DFT results

- ordered Ge1.5Si1.5N4 [No. 9], (001) biaxial strain, ε = +0.75%: PBE atomic volume 11.8 Å³/atom
- WMoTe4 [P-6m2], -1.5% biaxial strain in the (0001) plane: rev-vdW-DF2 atomic volume 24.8 Å³/atom
- TiNbPt4Al2 [No. 123]: PET-OMat-S (machine-learned potential) atomic volume 15.5 Å³/atom
- Sr3Sc3In2C2 [P-4m2]: r²SCAN atomic volume 24.7 Å³/atom
- Sb4OSe4Te [No. 8], (100) biaxial strain, ε = -1%: PBE+D3(BJ) atomic volume 26.1 Å³/atom
- PbSrTi2O6 [No. 123], external pressure of 5 GPa: MACE-MPA-0 (machine-learned potential) atomic volume 12.1 Å³/atom
- ordered In0.8Ga0.2Sb [No. 44], under uniaxial strain of +2.4% in the [001] direction: r²SCAN atomic volume 34.2 Å³/atom
- PdSbI [Pca21]: rev-vdW-DF2 atomic volume 27.0 Å³/atom
- ordered HfSe0.5Te1.5 [No. 156]: PBE+D3(BJ) atomic volume 27.9 Å³/atom
- RuCuAl4 [No. 129], (001) biaxial strain, ε = +2%: PW91 atomic volume 17.0 Å³/atom
- KSrZrNbO6 [No. 129]: r²SCAN atomic volume 13.6 Å³/atom
- Ti3Nb2Al3 [No. 193], (10-10) biaxial strain, ε = -0.75%: PET-MAD-S 1.6 (machine-learned potential) atomic volume 17.3 Å³/atom